[DFT (r2SCAN)] amorphous-phase InGaZnO4, O atom (bonded to 1 In, 1 Ga and 1 Zn; 2.70 Å from the defect) at an O vacancy holding one H (charge +1; as H on metal; the missing O was bonded to 3 In and 1 Ga; nearest metals In at 1.9 Å, In at 2.1 Å, Ga at 2.4 Å, In at 2.4 Å and Ga at 3.3 Å) (remark: not checked against measurements; a learned potential made the glass; includes a lasting rearrangement of the glass; without the cell's charged background, about 0.2 eV higher per unit of positive charge; with the core hole its sign may differ): initial-state ΔBE(O 1s) vs. the O mean in the defect-free film = -0.45 eV, initial-state O 1s core-level shift (CLS) from the same atom's binding energy in the pristine structure = -0.27 eV